We ran r2SCAN and r2SCAN+rVV10 on Tl2HgSiSe4 (I-42m) and found that its static permittivity is 24.8.